First-principles data

formula; symmetry; case; method; remark; result; lab value
InGaNAs; Pmm2; -; PET-OMat-S (machine-learned potential); -; "G_H 27.37 GPa; Young's modulus (Voigt–Reuss–Hill average) 73.64 GPa"; -
ordered Zr0.5Ti0.5O2; I-4m2; biaxially strained by +2% in the (001) plane; r2SCAN; -; average electron effective mass 0.80 m_e; -
rock-salt VN; Fm-3m; -; PBEsol; -; electronic DOS in a window of about ±0.2 eV centered on the Fermi energy 0.807 states/eV per atom; -
Ta2PtNiSi4; Pm; -; revPBE; -; electronic DOS in a window of about ±0.2 eV centered on the Fermi energy 0.506 states/eV per atom; -
MoSeTe; -; two-dimensional (2D) nanosheet, in-plane ε_xx = ε_yy = +2.4%; PBEsol; doubtful; E_vac − E_VBM 5.58 eV; -
tetragonal BaTiO3; P4mm; biaxially strained by +2% in the (110) plane; PBE; -; strain component in the direction normal to (110) -0.909 %; -
ZrCo6Si6; P6/mmm; -; GFN1-xTB (tight binding); -; V/N 12.6 Å³/atom; -
TiNbCo4Al2; P-4m2; biaxially strained by -0.5% in the (001) plane; PBE; -; "elastic strain energy 0.625 meV atom⁻¹; avg. in-plane stress (+ = tension) -1.376 GPa"; -
Sb2AlP3; P-3m1; -; PBE; without LO-TO splitting; highest phonon wavenumber at q = 0 (without LO–TO splitting) 264 cm^-1; -
WZ AlAs; -; in the GaAs lattice; PET-OMAD-S (machine-learned potential); -; lowest q = 0 optical phonon frequency ν_opt (minus sign if imaginary) 60.88 cm^-1; -
GaAl2PAs2; P3m1; biaxially strained by +0.75% in the (0001) plane; PBE; -; "cell parameter a 4.033 Å; unit-cell parameter c 9.767 Å; ρ_calc 3.676 g/cm^3; ⟨d_NN⟩ 2.438 Å; shortest As–X distance (X in the first shell) 2.471 Å; longest As bond length in the first coordination shell 2.489 Å"; -
SnGe3Si2N8; Pm; +1.5% biaxial strain in the (001) plane, other dimensions held; HSE06@PBE; -; theoretical direct band gap 3.781 eV; -
ZrSiO4; R-3m; under 4 GPa; HSE06@PBE; -; theoretical direct band gap 5.321 eV; -
GeZrSi2O8; I-4m2; -; LDA; doubtful: it includes the strain energy of another functional's geometry; formation enthalpy -2.83 eV per atom; -
NiCu4; R-3m; -; WC; -; electronic DOS in a window of about ±0.2 eV centered on the Fermi energy 0.471 states/eV per atom; -
Ga2Al2NP3; Pm; -; PBEsol+D3; -; average electron effective mass 0.18 m_e; -
ordered InSe0.5S0.5; P63mc; -; PBE+D3(BJ); -; "cell parameter a 3.955 Å; unit-cell parameter c 16.49 Å; ρ_calc 5.064 g/cm^3; ⟨d_NN⟩ 2.598 Å; shortest S–X distance (X in the first shell) 2.554 Å; longest S bond length in the first coordination shell 2.554 Å"; -
RbYF4; R-3m; -; PBEsol; -; V/N 16.7 Å³/atom; -
Li2IrZn; F-43m; -; rev-vdW-DF2; -; lowest q = 0 optical phonon frequency ν_opt (minus sign if imaginary) 157.3 cm^-1; -
Ga2AlPAs2; P3m1; -; PBEsol; -; formation enthalpy -0.38 eV per atom; -
cubic Li3Bi; -; -; PBEsol; -; "G_H 23.45 GPa; Young's modulus (Voigt–Reuss–Hill average) 55.81 GPa; elastic constant C11 41.87 GPa; elastic constant C12 24.05 GPa; elastic constant C44 43.79 GPa"; -
CuPt-ordered GaAs0.5Sb0.5; -; -; PBEsol; -; theoretical VBM–CBM gap 0.00 eV; GaAs0.5Sb0.5 (alloy, F-43m): band gap 0.81 eV
NdBi2O4Br; P4/mmm; -; MACE-MPA-0 (machine-learned potential); -; formation enthalpy -2.12 eV per atom; -
Fe4Co3Mn; Im-3m; -; PET-OMat-S (machine-learned potential); without LO-TO splitting; highest phonon wavenumber at q = 0 (without LO–TO splitting) 314 cm^-1; -